Computed values

C₁₃H₁₁N₃O₃S (space group C2) / r2SCAN+rVV10 shifted to the HSE06 gap / long-wavelength refractive index 1.94 / high-frequency dielectric constant ε∞ 3.76 / real refractive index (589 nm) 2.17 / static electronic birefringence 0.399 / Δn at 589 nm 0.669 / optical absorption edge at 1 μm⁻¹ (direct transitions only) 2.49 eV
YZn3As3 (space group P63/mmc) / r2SCAN shifted to the HSE06 gap / long-wavelength refractive index 3.48 / high-frequency dielectric constant ε∞ 12.1 / real refractive index (589 nm) 4.45 / static electronic birefringence 0.039 / Δn at 589 nm 0.492 / optical absorption edge at 1 μm⁻¹ (direct transitions only) 1.76 eV